1. monoclinic (P21/c) HfO2 with Ca on 3.12% of the cation sites and Ta on 6.25% of the cation sites, stress-free, one quasi-random Hf29Ta2CaO64 cell: r2SCAN+rVV10 mean static permittivity (at fixed strain) 17.8, lowest principal static permittivity (at fixed strain) 14.4, middle principal static permittivity (at fixed strain) 18.7, highest principal static permittivity (at fixed strain) 20.4
2. monoclinic (P21/c) Hf0.5Zr0.5O2 with Ca on 3.12% of the cation sites, compensating vacancies on 1.56% of the O sites and uncompensated vacancies on 1.56% of the O sites, stress-free, one quasi-random Zr16Hf15CaO62 cell: PBEsol (remark: not checked against measurements) mean static permittivity (at fixed strain) 19.4, mean optical permittivity 5.28, lowest principal static permittivity (at fixed strain) 16.2, middle principal static permittivity (at fixed strain) 20.2, highest principal static permittivity (at fixed strain) 21.8
3. Ruddlesden-Popper Sr5Ti4O13 with 4 Ca for Sr in 2 formula units, lowest arrangement found, stress-free, space group C2221, the ideal Ruddlesden-Popper cell's axes a ≤ b, single domain at 0 K and fixed strain: PBEsol (remark: the same calculation in r2SCAN+rVV10 missed its lab check; a very soft mode makes the permittivity uncertain along one axis; functionals disagree over twofold along one direction) mean static permittivity 467, static permittivity along a 670, static permittivity along b 670, static permittivity along c 53.7
4. perovskite SrZrO₃ with 1 Bi and 1 Na both substituting for Sr per 8 formula units, most stable configuration found, fully relaxed, Pm symmetry, pseudocubic a ≤ b ≤ c, clamped single-domain values at 0 K: LDA (remark: the same calculation in r2SCAN+rVV10 missed its lab check; a very soft mode makes the permittivity uncertain along one axis; functionals give different space groups; the cell is polar, so this may be a frozen ferroelectric's response) mean static permittivity 49.7, static permittivity along a 40.3, static permittivity along b 61.3, static permittivity along c 47.5
5. P21/c HfO₂ with 3.12% of the cations replaced by Mg and 3.12% by Mo, fully relaxed, single Hf₃₀MgMoO₆₄ SQS: r2SCAN+rVV10 mean static permittivity (at fixed strain) 18.1, lowest principal static permittivity (at fixed strain) 14.6, middle principal static permittivity (at fixed strain) 18.9, highest principal static permittivity (at fixed strain) 20.7
6. P21/c ZrO₂ with 3.12% of the cations replaced by Ge and 3.12% by Ce, fully relaxed, single Zr₃₀GeCeO₆₄ SQS: LDA mean static permittivity (at fixed strain) 19.9, lowest principal static permittivity (at fixed strain) 16.5, middle principal static permittivity (at fixed strain) 20.4, highest principal static permittivity (at fixed strain) 22.6
7. tetragonal (P42/nmc) ZrO₂ co-doped with 12.5 at.% La and 6.25 at.% Mo (cation basis), fully relaxed, single Zr₂₆La₄Mo₂O₆₄ SQS: r²SCAN (remark: the same calculation in r2SCAN+rVV10 missed its lab check; the tetragonal cell is distorted, and is tetragonal only on average) mean static permittivity (at fixed strain) 37.9, lowest principal static permittivity (at fixed strain) 23.0, middle principal static permittivity (at fixed strain) 41.7, highest principal static permittivity (at fixed strain) 49.1
8. rock-salt MgO with 2 Al in place of Mg and 2 Li in place of Mg in a 16 f.u. cell, lowest-energy arrangement found, stress-free relaxation, SG P4/mmm, pseudocubic axes chosen so a ≤ b ≤ c, single domain at 0 K with strain fixed: r2SCAN+rVV10 with PBEsol's Born charges and ε∞ (remark: this method missed its lab check; r2SCAN+rVV10 misses the rise in permittivity seen in real (Be,Mg)O films) mean static permittivity 12.5, static permittivity along a 15.9, static permittivity along b 10.8, static permittivity along c 10.8
9. monoclinic (P21/c) HfO2 with La on 6.25% of the cation sites and compensating vacancies on 1.56% of the O sites, clamped to the polar phase's (111) plane at +3% biaxial strain, in its own lowest orientation, one quasi-random Hf30La2O63 cell: r2SCAN+rVV10 (remark: not checked against measurements) mean static permittivity (at fixed strain) 19.4, static permittivity normal to the film (at fixed strain, with its long axis at about 55° to the film's normal, its twofold axis at about 55° to the film's normal and the normal within its obtuse angle) 19.3, mean optical permittivity 4.67, lowest principal static permittivity (at fixed strain) 16.3, middle principal static permittivity (at fixed strain) 19.7, highest principal static permittivity (at fixed strain) 22.1
10. P21/c HfO₂ with 12.5% of the cations replaced by Y and 6.25% by Mo, fully relaxed, single Hf₂₆Y₄Mo₂O₆₄ SQS: r²SCAN mean static permittivity (at fixed strain) 19.6, lowest principal static permittivity (at fixed strain) 15.4, middle principal static permittivity (at fixed strain) 20.6, highest principal static permittivity (at fixed strain) 22.7
11. P21/c ZrO₂ with 6.25% of the cations replaced by Ho, charge-balanced by O vacancies at 1.56% site concentration, fully relaxed, single Zr₃₀Ho₂O₆₃ SQS: r2SCAN+rVV10 mean static permittivity (at fixed strain) 19.3, lowest principal static permittivity (at fixed strain) 16.3, middle principal static permittivity (at fixed strain) 20.0, highest principal static permittivity (at fixed strain) 21.6
12. Pr-doped tetragonal (P42/nmc) HfO₂ with Pr on 18.8% of cation sites and compensating vacancies on 4.69% of O sites, fully relaxed, single Hf₂₆Pr₆O₆₁ SQS: HSE06 (remark: the same calculation in r2SCAN+rVV10 missed its lab check; the tetragonal cell is distorted, and is tetragonal only on average; nearer to cubic than to tetragonal) mean static permittivity (at fixed strain) 27.0, lowest principal static permittivity (at fixed strain) 24.1, middle principal static permittivity (at fixed strain) 25.7, highest principal static permittivity (at fixed strain) 31.2
13. perovskite BaTiO3 with 1 Sc for Ti and 1 interstitial H in 8 formula units, lowest arrangement found, stress-free, space group P1, pseudocubic axes a ≤ b ≤ c, single domain at 0 K and fixed strain: PBEsol (remark: the same calculation in r2SCAN+rVV10 missed its lab check; functionals disagree over twofold along one direction; the cell is polar, so this may be a frozen ferroelectric's response) mean static permittivity 52.0, static permittivity along a 76.8, static permittivity along b 47.2, static permittivity along c 32.2
14. non-centrosymmetric orthorhombic Pca21 ZrO₂ co-substituted with N on 1.56% of the anion positions and H on 1.56% of the anion positions, no applied stress or strain, modeled with a Zr₃₂O₆₂NH cell: PBEsol mean static permittivity (at fixed strain) 26.2, static permittivity along the long axis a (at fixed strain) 22.8, static permittivity along b (at fixed strain) 28.1, static permittivity along the polar axis c (at fixed strain) 27.8
15. tetragonal polymorph of Hf₀.₂₅Zr₀.₇₅O₂ (P42/nmc) with silicon replacing 3.12% of the host cations, fully relaxed, single Zr₂₄Hf₇SiO₆₄ SQS: r²SCAN (remark: the same calculation in r2SCAN+rVV10 missed its lab check; the tetragonal cell is distorted, and is tetragonal only on average) mean static permittivity (at fixed strain) 43.6, lowest principal static permittivity (at fixed strain) 18.6, middle principal static permittivity (at fixed strain) 49.1, highest principal static permittivity (at fixed strain) 63.1
16. polar orthorhombic (Pca21) HfO₂ with Lu on 6.25% of the cation sites and compensating vacancies on 1.56% of the O sites, (111) film, equibiaxial strain 0%, one SQS realization, cell contents Hf₃₀Lu₂O₆₃: LDA (remark: not checked against measurements) mean static permittivity (at fixed strain) 20.9, static permittivity normal to the film (at fixed strain) 20.7, mean optical permittivity 5.09, static permittivity along the long axis a (at fixed strain) 18.7, static permittivity along b (at fixed strain) 22.7, static permittivity along the polar axis c (at fixed strain) 21.3
17. Al,V-codoped polar orthorhombic Hf₀.₅Zr₀.₅O₂ (Pca2₁) with 9.38% Al and 9.38% V on the cation sites, fully relaxed, single Hf₁₃Zr₁₃Al₃V₃O₆₄ SQS: LDA (remark: linear only in small fields) mean static permittivity (at fixed strain) 32.1, static permittivity along the long axis a (at fixed strain) 30.0, static permittivity along b (at fixed strain) 30.5, static permittivity along the polar axis c (at fixed strain) 35.8
18. P21/c HfO₂ with 6.25% of the cations replaced by Li, charge-balanced by O vacancies at 4.69% site concentration, fully relaxed, single Hf₃₀Li₂O₆₁ SQS: r2SCAN+rVV10 mean static permittivity (at fixed strain) 16.3, lowest principal static permittivity (at fixed strain) 14.2, middle principal static permittivity (at fixed strain) 17.0, highest principal static permittivity (at fixed strain) 17.8
19. tetragonal (P42/nmc) HfO2 with Sr on 3.12% of the cation sites and Ta on 6.25% of the cation sites, stress-free, one quasi-random Hf29Ta2SrO64 cell: PBEsol (remark: the same calculation in r2SCAN+rVV10 missed its lab check; the tetragonal cell is distorted, and is tetragonal only on average) mean static permittivity (at fixed strain) 30.7, lowest principal static permittivity (at fixed strain) 25.3, middle principal static permittivity (at fixed strain) 32.1, highest principal static permittivity (at fixed strain) 34.7
20. cation–anion codoped Pca2₁ Hf₀.₅Zr₀.₅O₂ (Al on 6.25% of cation sites, Cl on 3.12% of anion sites), fully relaxed, single Hf₁₅Zr₁₅Al₂O₆₂Cl₂ SQS: r2SCAN+rVV10 mean static permittivity (at fixed strain) 23.8, static permittivity along the long axis a (at fixed strain) 19.1, static permittivity along b (at fixed strain) 25.4, static permittivity along the polar axis c (at fixed strain) 27.0
21. polar orthorhombic (Pca21) HfO2 with Gd on 12.5% of the cation sites and compensating vacancies on 3.12% of the O sites, (111) film at 0% biaxial strain, one quasi-random Hf28Gd4O62 cell: r²SCAN (remark: not checked against measurements) mean static permittivity (at fixed strain) 22.5, static permittivity normal to the film (at fixed strain) 22.1, mean optical permittivity 4.59, static permittivity along the long axis a (at fixed strain) 19.7, static permittivity along b (at fixed strain) 23.4, static permittivity along the polar axis c (at fixed strain) 24.6
22. Hf₀.₅Zr₀.₅O₂:La,Cl (P21/c monoclinic) with 6.25% cation-site La and 3.12% anion-site Cl, fully relaxed, single Hf₁₅Zr₁₅La₂O₆₂Cl₂ SQS: HSE06 mean static permittivity (at fixed strain) 19.5, lowest principal static permittivity (at fixed strain) 16.7, middle principal static permittivity (at fixed strain) 20.4, highest principal static permittivity (at fixed strain) 21.2
23. monoclinic (P21/c) Hf0.5Zr0.5O2 with Gd on 6.25% of the cation sites, Ti on 3.12% of the cation sites and compensating vacancies on 1.56% of the O sites, stress-free, one quasi-random Zr15Hf14Gd2TiO63 cell: HSE06 mean static permittivity (at fixed strain) 18.5, lowest principal static permittivity (at fixed strain) 16.1, middle principal static permittivity (at fixed strain) 18.9, highest principal static permittivity (at fixed strain) 20.4
24. P21/c HfO₂ with 6.25% of the cations replaced by Y and 3.12% by Mo, fully relaxed, single Hf₂₉Y₂MoO₆₄ SQS: PBEsol mean static permittivity (at fixed strain) 19.1, lowest principal static permittivity (at fixed strain) 15.4, middle principal static permittivity (at fixed strain) 19.9, highest principal static permittivity (at fixed strain) 22.2